At the DFT (r2SCAN) level, a periodically ordered alloy containing 1 Li_Mo per 16 Mo lattice sites in molybdenum (Mo) in #229 (Mo₁₅Li (Pm-3m), neutral cell, [100] uniaxial tension with lateral and shear stresses relaxed) shows a transverse strain perpendicular to the loading direction and to [010] at 1% tensile strain of -0.3 %, a transverse strain perpendicular to the loading direction and to [010] at 2.5% tensile strain of -0.6 %, a transverse strain perpendicular to the loading direction and to [010] at 5% tensile strain of -1.3 %, a transverse strain perpendicular to the loading direction and to [010] at 7.5% tensile strain of -1.9 %, a transverse strain perpendicular to the loading direction and to [010] at 10% tensile strain of -2.6 % and a transverse strain perpendicular to the loading direction and to [010] at 12.5% tensile strain of -3.3 %. At the DFT (r2SCAN) level, platinum (Pt) in #225 (under uniaxial tension along [111], all other stress components relaxed) (remark: a lower, probably false magnetic state was set aside; past the first instability in r2SCAN) shows a lateral strain ε_lat parallel to [11̄0] at 5% axial extension of -1.7 %, a lateral strain ε_lat parallel to [11̄0] at 7.5% axial extension of -2.3 %, a lateral strain ε_lat parallel to [11̄0] at 10% axial extension of -2.8 %, a lateral strain ε_lat parallel to [11̄0] at 12.5% axial extension of -3.2 %, a lateral strain ε_lat parallel to [11̄0] at 15% axial extension of -3.6 % and a lateral strain ε_lat parallel to [11̄0] at 17.5% axial extension of -3.9 %. At the DFT (r2SCAN) level, ruthenium monosilicide (RuSi) in #221 (relaxed [111] tensile loading at a fixed hydrostatic pressure of −2 GPa, stress and strain measured from equilibrium at that pressure) shows a lateral strain ε_lat parallel to [11̄0] at 1% axial extension of -0.4 %, a lateral strain ε_lat parallel to [11̄0] at 2.5% axial extension of -0.9 % and a lateral strain ε_lat parallel to [11̄0] at 5% axial extension of -1.6 %. At the DFT (r2SCAN) level, InAs in F-43m (under a constant hydrostatic pressure of 8 GPa, in tension along [100], other stresses relaxed, stress and strain counted from the hydrostatic state) shows a lateral strain ε_lat parallel to [010] at 15% axial extension of -5.3 % and a lateral strain ε_lat parallel to [010] at 17.5% axial extension of -6.1 %. At the DFT (r2SCAN) level, a periodically ordered alloy containing 1 Be_Ru per 16 Ru lattice sites in ruthenium (Ru) in #194 (charge-neutral Ru₁₅Be cell with P6̄m2 symmetry, under [0001] uniaxial tensile stress, remaining stresses zero) (remark: run without spin, though a magnetic state lies lower at the highest stress) shows a transverse strain perpendicular to the loading direction and to [21̄1̄0] at 15% tensile strain of -2.9 % and a transverse strain perpendicular to the loading direction and to [21̄1̄0] at 17.5% tensile strain of -3.3 %. At the DFT (PBEsol) level, nickel (Ni) in #225 (under uniaxial tension along [100], all other stress components relaxed) (remark: past the first instability in PBEsol) shows a lateral strain ε_lat parallel to [010] at 30% axial extension of -5.9 %, a lateral strain ε_lat parallel to [010] at 32.5% axial extension of -6.2 %, a lateral strain ε_lat parallel to [010] at 35% axial extension of -6.3 %, a lateral strain ε_lat parallel to [010] at 37.5% axial extension of -6.5 %, a lateral strain ε_lat parallel to [010] at 40% axial extension of -6.7 % and a lateral strain ε_lat parallel to [010] at 42.5% axial extension of -6.9 %. At the DFT (r2SCAN) level, lanthanum oxide (La₂O₃) in #164 (A-type structure, pulled in tension along [21̄1̄0], other stress components fully relaxed) (remark: past the first instability in r2SCAN) shows a lateral strain ε_lat parallel to [011̄0] at 22.5% axial extension of -6.8 %, a lateral strain ε_lat parallel to [011̄0] at 25% axial extension of -6.4 % and a lateral strain ε_lat parallel to [011̄0] at 27.5% axial extension of -3.5 %. According to DFT (r2SCAN), scandium nitride (ScN) in #225 (under uniaxial tension along [110], all other stress components relaxed) (remark: past the first instability in r2SCAN) has a lateral strain ε_lat parallel to [001] at 37.5% axial extension of -7.6 %. According to DFT (r2SCAN), copper dialuminide (CuAl₂) in #140 (C16-type structure, tensile axis [110], uniaxial stress state) (remark: the structure may change to another form before the highest stress; past the first instability in r2SCAN) has a transverse strain perpendicular to the loading direction and to [001] at 27.5% tensile strain of -11.1 %. According to DFT (r2SCAN), tantalum disilicide (TaSi₂) in #180 (C40-type structure, tensile axis [0001], uniaxial stress state) has a transverse strain perpendicular to the loading direction and to [21̄1̄0] at 15% tensile strain of -2.4 %. According to DFT (r2SCAN), RhAl in Pm-3m (in tension along [100], other stresses relaxed) has a transverse strain perpendicular to the loading direction and to [010] at 1% tensile strain of -0.3 %, a transverse strain perpendicular to the loading direction and to [010] at 2.5% tensile strain of -0.8 %, a transverse strain perpendicular to the loading direction and to [010] at 5% tensile strain of -1.7 %, a transverse strain perpendicular to the loading direction and to [010] at 7.5% tensile strain of -2.5 %, a transverse strain perpendicular to the loading direction and to [010] at 10% tensile strain of -3.2 % and a transverse strain perpendicular to the loading direction and to [010] at 12.5% tensile strain of -3.9 %. According to DFT (r2SCAN), AlAs in F-43m (in tension along [221], other stresses relaxed) has a lateral strain ε_lat parallel to [11̄0] at 1% axial extension of -0.1 %, a lateral strain ε_lat parallel to [11̄0] at 2.5% axial extension of -0.2 %, a lateral strain ε_lat parallel to [11̄0] at 5% axial extension of -0.3 %, a lateral strain ε_lat parallel to [11̄0] at 7.5% axial extension of -0.4 %, a lateral strain ε_lat parallel to [11̄0] at 10% axial extension of -0.4 % and a lateral strain ε_lat parallel to [11̄0] at 12.5% axial extension of -0.4 %. At the DFT (r2SCAN) level, silicon carbide (SiC) in #186 (6H polytype, [101̄0] uniaxial tension, all other stress components zero) shows a transverse strain perpendicular to the loading direction and to [1̄21̄0] at 1% tensile strain of -0.1 %, a transverse strain perpendicular to the loading direction and to [1̄21̄0] at 2.5% tensile strain of -0.2 %, a transverse strain perpendicular to the loading direction and to [1̄21̄0] at 5% tensile strain of -0.4 %, a transverse strain perpendicular to the loading direction and to [1̄21̄0] at 7.5% tensile strain of -0.6 %, a transverse strain perpendicular to the loading direction and to [1̄21̄0] at 10% tensile strain of -0.8 % and a transverse strain perpendicular to the loading direction and to [1̄21̄0] at 12.5% tensile strain of -0.9 %. According to DFT (r2SCAN), hafnium diboride (HfB₂) in #191 (AlB₂ structure, under uniaxial tensile stress along [21̄1̄0]) (remark: past the first instability in r2SCAN) has a transverse strain perpendicular to the loading direction and to [0001] at 27.5% tensile strain of -1.3 %, a transverse strain perpendicular to the loading direction and to [0001] at 30% tensile strain of -1.6 % and a transverse strain perpendicular to the loading direction and to [0001] at 32.5% tensile strain of -1.9 %. According to DFT (r2SCAN), tantalum (Ta) in #229 (under uniaxial tension along [110], all other stress components relaxed) (remark: past the first instability in r2SCAN) has a lateral strain ε_lat parallel to [001] at 7.5% axial extension of -3.9 %. At the DFT (r2SCAN) level, PtAl2 in Fm-3m (fluorite-type structure, under a constant hydrostatic pressure of 8 GPa, in tension along [100], other stresses relaxed, stress and strain counted from the hydrostatic state) (remark: past the first instability in r2SCAN) shows a transverse strain perpendicular to the loading direction and to [010] at 40% tensile strain of -11.8 %, a transverse strain perpendicular to the loading direction and to [010] at 42.5% tensile strain of -12.2 %, a transverse strain perpendicular to the loading direction and to [010] at 45% tensile strain of -12.6 %, a transverse strain perpendicular to the loading direction and to [010] at 47.5% tensile strain of -12.9 %, a transverse strain perpendicular to the loading direction and to [010] at 50% tensile strain of -13.3 % and a transverse strain perpendicular to the loading direction and to [010] at 52.5% tensile strain of -13.6 %. According to DFT (r2SCAN), BAs in F-43m (in compression along [110], other stresses relaxed) has a transverse strain along [001] at 22% compressive strain of 2.3 %. At the DFT (r2SCAN) level, WC in P-6m2 (WC-type structure, in compression along [10-10], other stresses relaxed) shows a transverse strain along [1̄21̄0] at 0.8% compressive strain of 0.2 %, a transverse strain along [1̄21̄0] at 2% compressive strain of 0.6 %, a transverse strain along [1̄21̄0] at 4% compressive strain of 1.4 %, a transverse strain along [1̄21̄0] at 6% compressive strain of 2.2 %, a transverse strain along [1̄21̄0] at 8% compressive strain of 3.2 % and a transverse strain along [1̄21̄0] at 10% compressive strain of 4.3 %.